Computed values

When MoCl5 adsorbed on amorphous SiO2 with a surface F density of 4.1 nm⁻² (1.45 nm² of surface per supercell) is calculated with r2SCAN+rVV10 (remark: one patch of a glass that a learned potential made; the slab has a lower form), the change in the cell's dipole moment on adsorption (positive if its positive end points outward) is 0.23 e Å, the zero-point correction to the adsorption energy is 0.03 eV and the harmonic entropy of adsorption (250 °C, 1 bar) is -177 J/(mol K).

When the reaction CH3CH* → CH2CH* + H* on Ni/Si-terminated NiSi(010) (axes b < a < c) is calculated with r2SCAN+rVV10//rev-vdW-DF2 (remark: not checked against measurements), the reaction energy (each species adsorbed separately) is -0.05 eV.

We ran r2SCAN ΔSCF on r2SCAN+rVV10 geometries on a C atom (bonded to 3 H and N; the higher in binding energy of 2 such) of gaseous N,N'-dimethylacetamidine (HMe-amd) (isolated gas-phase molecule) and found that its core-level C 1s binding energy (from the vacuum level, calibrated to one measured line) is 291.43 eV, its core-level C 1s binding-energy shift (relative to C bonded to 4 H in gaseous CH4) is 0.59 eV, its initial-state part of the C 1s shift (relative to C bonded to 4 H in gaseous CH4) is 1.07 eV and its final-state (screening) part of the C 1s shift (relative to C bonded to 4 H in gaseous CH4) is -0.48 eV.

We ran transition-state theory on r2SCAN+rVV10 on the reaction MoO2Cl2 → MoO2Cl* + Cl* at a full inhibitor layer of butyl(dimethylamino)dimethylsilane (bound by SiMe2(nBu)(NMe2) → SiC8H20N* + ½ H2; 2.0 per nm²) on bare Mo(110) surface (1.54 nm² periodic slab, gas held at 10 Pa) (remark: not checked against measurements; an upper limit; the adsorbed precursor is ionized, so this holds only at about one per cell; the inhibitors move aside, over an unknown barrier; with estimated vibrations) and found that its log10 of the net rate per site in s⁻¹, ignoring competing reactions (250 °C) is 4.2, its log10 of the net rate per site in s⁻¹, ignoring competing reactions (400 °C) is 4.2 and its log10 of the net rate per site in s⁻¹, ignoring competing reactions (550 °C) is 4.1.

When Ca-doped, O-deficient tetragonal HfO2 (P42/nmc) with Ca on 6.25% of cation sites and compensating vacancies on 3.12% of O sites (lattice-matched to the polar phase's (111) plane under +2% biaxial strain, own minimum-energy orientation, cation disorder from a single Hf30Ca2O62 SQS) is calculated with r²SCAN (remark: not checked against measurements; the tetragonal cell is distorted, and is tetragonal only on average), the shortest edge of the pseudocubic cell is 5.099 Å, the middle edge of the pseudocubic cell is 5.156 Å and the longest edge of the pseudocubic cell is 5.176 Å.

When the reaction MoO2Cl2 → MoO2Cl* + Cl* at a full inhibitor layer of ethanol (bound by EtOH → C2H5O* + ½ H2; 5.7 per nm²), less one molecule per cell, on bare Ru(0001) surface (1.57 nm² of surface per supercell) is calculated with rev-vdW-DF2//r2SCAN+rVV10 (remark: not checked against measurements; the inhibitors move aside, over an unknown barrier), the reaction energy (from the separated reactants to the adsorbed products) is -2.58 eV.

When B adatom on Al/Ni-terminated NiAl(110) is calculated with rev-vdW-DF2 (remark: this method missed its lab check), the formation energy (against BH3(g) and H2(g)) is -0.37 eV.

When gas-phase dissociative attachment (e + WCl5(OH) → OH⁻ + WCl5) is calculated with B2GP-PLYP-D3(BJ)//ωB97X-D3(BJ) (remark: not checked against measurements), the thermochemical threshold energy at 0 K is 1.28 eV.

When an O atom (bonded to 3 In and 1 Ga; 3.03 Å from the defect) at an O vacancy (charge 0; the missing O was bonded to 4 In; nearest metals In at 2.0 Å, In at 2.1 Å, In at 2.5 Å, In at 2.5 Å and Ga at 3.5 Å) in InGaZnO4 in a low-density amorphous state at 5.53 g/cm³ is calculated with LAK on r2SCAN geometries (remark: such values missed their lab check; a learned potential made the glass), the quadrupole coupling C_Q of ¹⁷O is -2.34 MHz.

When the aqueous conversion of [Cu(CH2N5)2(H2O)3] (square pyramidal, doublet, ligand bound by 2 ring N) to [Cu(CH2N5)2(H2O)4] (octahedral, doublet, ligand bound by 2 ring N) (balanced by liquid water; ligand, in any protonation state: 5-aminotetrazolate) is calculated with LC-ωPBE-D3(BJ)/SMD//B3LYP-D4 with no outer waters (remark: not checked against measurements), the standard Gibbs energy change at 25 °C is 13.7 kJ/mol.

When AlH(acac) adsorbed on Al-terminated θ-CuAl2(001) (acac: acetylacetonate) is calculated with rev-vdW-DF2 (remark: the surface itself rearranges), the work function change on adsorption (one adsorbate per 1.46 nm²) is -0.11 eV and the highest harmonic wavenumber of the adsorbate is 3067 cm-1.

When the gas-phase reaction Te(iPr)2 → Te(iPr) + iPr is calculated with CCSD(T)//PBE0-D3(BJ), the bond dissociation enthalpy at 298 K is 214.3 kJ/mol.